[optB88-vdW//rev-vdW-DF2] F adatom overlayer on Co/Si-terminated CoSi2(110), periodic surface cell of 1.21 square nanometres (remark: not checked against measurements; the surface itself rearranges; may be far too high, as forms that rebuild the surface were set aside): mean reaction energy per adsorbate for forming the adlayer from F2(g), at 14.8 nm⁻² = -3.70 eV, mean reaction energy per adsorbate for forming the adlayer from F2(g), at 16.5 nm⁻² = -3.64 eV, mean reaction energy per adsorbate for forming the adlayer from F2(g), at 17.3 nm⁻² = -3.51 eV
[transition-state theory on r2SCAN+rVV10] bare W(110) surface, bis(ethylbenzene)molybdenum adsorbed on a full inhibitor layer of bis(dimethylamino)dimethylsilane (bound by SiMe2(NMe2)2 → SiC4H12N* + C2H6N*; 1.3 per nm²), less one molecule per cell,, 1.48 nm² periodic slab model (remark: not checked against measurements; a structure isn't fully relaxed; crowded by its periodic images; with estimated vibrations): Arrhenius activation energy E_a,des for desorption of the intact molecule, T = 250 °C = 3.24 eV, log10 of the prefactor of molecular desorption in s⁻¹ at 250 °C = 19.9, base-10 logarithm of the rate constant for desorption of the intact molecule in s⁻¹ at 150 °C = -18.7, base-10 logarithm of the rate constant for desorption of the intact molecule in s⁻¹ at 250 °C = -11.3, base-10 logarithm of the rate constant for desorption of the intact molecule in s⁻¹ at 350 °C = -6.3
[r2SCAN ΔSCF on r2SCAN+rVV10 geometries] bare Si(100), with buckled dimers (p(2×2)), P atom (bonded to 3 Cl, and to Si of the surface) of intact adsorbed PCl3, coverage 0.85 per nm² (remark: not checked against measurements; at best metastable, as a reacted form is lower): P 2p3/2 initial-state shift vs. P bound to 3 Cl in PCl3(g) = 1.41 eV
[HSE06 on r2SCAN geometries] InGaZnO4 in the amorphous state, O atom (bonded to 3 Ga and 1 Zn; 2.77 Å from the defect) at an O vacancy (charge 0; the missing O was bonded to 1 In, 2 Ga and 1 Zn; nearest metals In at 1.6 Å, Zn at 2.0 Å, Ga at 2.3 Å, Ga at 2.5 Å and Ga at 2.8 Å) (remark: such values missed their lab check; a learned potential made the glass): ¹⁷O C_Q = -3.32 MHz
[DFT (r2SCAN)] amorphous oxide of In and Zn in the atomic ratio 1:3, O atom (bonded to 1 In and 3 Zn; 3.11 Å from the defect) at an O vacancy holding one H (charge +1; as H on metal; the missing O was bonded to 1 In and 3 Zn; nearest metals Zn at 1.9 Å, Zn at 2.0 Å, In at 2.3 Å, Zn at 2.4 Å and Zn at 3.1 Å) (remark: not checked against measurements; a learned potential made the glass; without the cell's charged background, about 0.2 eV higher per unit of positive charge; with the core hole its sign may differ): initial-state oxygen 1s core-electron binding energy minus its mean value in the film without defects = -0.17 eV, defect-induced initial-state shift in the O 1s binding energy of the same atom = 0.01 eV
[rev-vdW-DF2] Ni-doped Cu(110) (one substitutional dopant, site 1.2 Å below the surface): z(Ni) − z(top atoms of clean surface) = -1.22 Å, Ni displacement from the ideal lattice site = 0.06 Å, closest nickel–copper contact distance = 2.48 Å, Bader charge on Ni = -0.09 e, maximal displacement magnitude among host atoms = 0.05 Å
[transition-state theory on ωB97M-V//r2SCAN+rVV10] amorphous TiO2 surface with an OH density of 4.1 nm⁻², reaction Ru(tmm)(CO)3 → Ru(tmm)(CO)2* + CO (Ru(tmm)(CO)3 = tricarbonyl(trimethylenemethane)ruthenium) at a full inhibitor layer of ethanol (bound by EtOH + OH* → C2H5O* + H2O; 4.1 per nm²), cell footprint 1.46 nm², gas pressure set to 10 Pa (remark: not checked against measurements; one patch of a glass that a learned potential made; with estimated vibrations): log10[k(250 °C)/s⁻¹] for the adsorbed precursor state reacting = -4.9
[r2SCAN+rVV10] hydrogenated amorphous silicon carbide (a-SiC:H, 42 at.% H, Si40C44H60 cell), reaction Si-H + H2O → Si-OH + H2 of one molecule with one Si-H bond, at one 1.48 Å bond picked as typical, with the attacked Si bonded to H at 1.48, C at 1.85, C at 1.87 and C at 1.89 Å, and the leaving H to 1 Si, in the product (remark: the glass is a bond-switching model): net Bader charge of the silicon atom under attack = 2.92 e, atoms-in-molecules (AIM) net charge of the molecule's oxygen = -1.46 e
[DFT (r2SCAN)] an O vacancy near the interface of SiO2 on Si(001) (model 2), 1.4 Å into the amorphous SiO2 from interface 1, at a site bonded to 2 Si (remark: one site in one model; shallow levels aren't counted): charge state stable for all Fermi levels in the Si band gap = 0.00 e
[r2SCAN ΔSCF on r2SCAN+rVV10 geometries] hydroxylated α-Al2O3(0001), with 15.3 bridging OH per nm², surface O atom (bonded to Al, and to P of the adsorbate; accepting an H bond from O; 0.3 Å above the adsorbate-free surface's top heavy atom) beside reacted PCl3 (split into Cl2P (on O) and HCl (with H from the slab, with no bond to the surface)), coverage 0.73 per nm² (remark: its lab check passed, but had no case like this; other products may be lower): O 1s binding energy (referenced to the vacuum level of the adsorbate-free surface, calibrated to one measured line) = 535.98 eV, O 1s binding energy shift relative to the substrate peak = 1.74 eV, initial-state contribution to the O 1s core-level shift relative to the substrate peak = 1.81 eV, screening component of the substrate-referenced oxygen 1s binding-energy shift = -0.07 eV
[ωB97M-V] gas-phase reaction Mg(iPr-amd)2 + H2O → Mg(OH)(iPr-amd) + HiPr-amd, iPr-amd: N,N'-diisopropylacetamidinato: absolute value of the TS imaginary frequency = 46 cm^-1, breaking O-H bond length in the transition state = 1.024 Å, breaking Mg-N bond length in the transition state = 2.614 Å, N-H distance of the forming bond at the TS = 1.652 Å, Mg-O distance of the forming bond at the TS = 2.051 Å
[transition-state theory on r2SCAN+rVV10] amorphous SiO2 with 4.1 OH per nm², TaCl5 adsorbed on a full inhibitor layer of (dimethylamino)trimethylsilane (bound by SiMe3(NMe2) + H* → SiC3H9* + C2H7N; 2.8 per nm²), less one molecule per cell,, 1.45 nm² cell, gas at 10 Pa (remark: not checked against measurements; one patch of a glass that a learned potential made; the slab has a lower form; with estimated vibrations): common logarithm of the fraction of sites occupied by the intact molecule at equilibrium at 400 °C, disregarding reactions = -7.2
[optB88-vdW//rev-vdW-DF2] Al(CH2CHCH2)I adsorbed on the Al/Co termination of CoAl(110) (remark: the same calculation in rev-vdW-DF2 missed its lab check): ΔE_form (ref. Al(s), CH4(g), HI(g), H2(g)) = -0.46 eV
[optB88-vdW//r2SCAN+rVV10] bare Ru(0001) surface, reaction Ru(tmm)(CO)3 → Ru(tmm)(CO)2* + CO* (Ru(tmm)(CO)3 = tricarbonyl(trimethylenemethane)ruthenium) at a full inhibitor layer of isopropanol (bound by iPrOH → C3H7O* + ½ H2; 3.8 per nm²), less one molecule per cell,, 1.57 nm² periodic slab model (remark: not checked against measurements; the inhibitors move aside, over an unknown barrier): reaction energy from the separated reactants to the adsorbed products = -2.55 eV
[r2SCAN+rVV10] polar orthorhombic (Pca21) Hf0.5Zr0.5O2, (111) film at +2% biaxial strain, one quasi-random Hf16Zr16O64 cell, lowest unconstrained path found for polarization reversal in 32 formula units (remark: not checked against measurements; the saddle is unconfirmed): energy barrier for polarization reversal = 8.8 meV per formula unit
[DFT (LDA)] BaZrO3 in its perovskite form, film orientation: (111), biaxial strain: +2%, SG: R-3c, axes: pseudocubic a ≤ b ≤ c, T: 0 K, single domain, constant strain (remark: not checked against measurements): smallest principal static dielectric constant ε_s,min = 54.6, principal static dielectric constant ε_2 (ε_1 ≤ ε_2 ≤ ε_3) = 58.4, largest principal static dielectric constant = 58.7
[HSE06 on r2SCAN geometries] amorphous Ga-Zn oxide (Ga:Zn = 2:1), O atom (bonded to 2 Ga and 1 Zn; 3.30 Å from the defect) at interstitial H (charge +1; as a hydroxyl; nearest metals Ga at 2.4 Å, Zn at 2.5 Å, Ga at 2.7 Å, Ga at 2.8 Å and Zn at 2.8 Å) (remark: such values missed their lab check; a learned potential made the glass): ¹⁷O C_Q = 6.05 MHz
[r2SCAN+rVV10] 4-atom titanium nucleus on the clean ZrN(100) surface, before reaction with the surface (remark: this method missed its lab check; its magnetic state differs between methods): energy of the heaped or upright form less the flat-lying form = 2.58 eV
[DLPNO-CCSD(T)/CBS//B3LYP-D4 plus ωB97M-V/SMD solvation] aqueous conversion of Si(OH)2(NH2)(NHSiH3) and H3PO4 into SiH3(NH2) and Si(OH)2(NH2)(OP(O)(OH)2), undissociated solutes at 1 mol L⁻¹ in pure water, no explicit solvent molecules (remark: checked against only a few measurements): free-energy change ΔG from reactants to products at 25 °C = -43.3 kJ mol⁻¹
[DFT (r2SCAN)] GaP (gallium monophosphide) in F-43m, cubic, slip by 1/2[1-10] on the (111) plane, shuffle-type slip, 10×10²⁰ h⁺/cm³ of free carriers (remark: not checked against measurements): γ_usf, relaxed parallel as well as perpendicular to the slip plane = 1424 mJ/m², normalised shear displacement at the peak of the γ-line, relaxed laterally and along the normal = 0.5
[dielectric-dependent range-separated hybrid r2SCAN] Li adatom on a freestanding 2H-WSe2 monolayer (remark: depends on the cell's size; such values missed their lab check): trap level E_t − E_v (+/0) = 1.84 eV, trap depth E_c − E_t (+/0) = 0.74 eV, (+1/0) charge transition level relative to the vacuum level = -3.93 eV
[transition-state theory on ωB97M-V//PBE0-D3(BJ) with Lindemann falloff] gas-phase reaction Al(CH3)F2 → AlF + CH3F (remark: this method missed its lab check on main-group rates; the program warned about an electronic state): log₁₀ of the unimolecular rate constant k_uni (s⁻¹) at 300 °C in 100 Pa of N2 = -25.9
[r2SCAN + T-matrix and Boltzmann transport] 4H-SiC in P63mc, B on Si's site, 4H polytype, hexagonal (h) Si site, charge -1, no free-carrier scattering, averaged over directions (remark: this method missed its lab check on dopants that give free carriers; the defect's scattering is probably a little low): lattice thermal conductivity at 300 K for a defect concentration of 1 × 10¹⁷ cm⁻³ = 429 W/(m K), κ_lat(300 K) at a defect concentration of 1×10¹⁸ cm⁻³ = 428 W/(m K), 300 K lattice thermal conductivity at a defect density of 1E19 cm-3 = 419 W/(m K), lattice contribution to the thermal conductivity at 300 K with 1 × 10²⁰ defects per cm³ = 363 W/(m K), lattice part of the thermal conductivity at 300 K with 1 × 10²¹ defects per cm³ = 218 W/(m K)
[DFT (r2SCAN)] tetragonal perovskite barium titanium oxide, molybdenum incorporated on the barium sublattice (Mo_Ba) (remark: the perfect host is probably unstable at 0 K): nearest-neighbour Mo–O distance, charge state +4 = 1.65 Å, Mo off-site displacement, q = +4 = 1.16 Å, nearest-neighbour Mo–O distance, charge state +3 = 1.65 Å, Mo off-site displacement, q = +3 = 1.09 Å, nearest-neighbour Mo–O distance, charge state +2 = 1.98 Å, Mo off-site displacement, q = +2 = 0.95 Å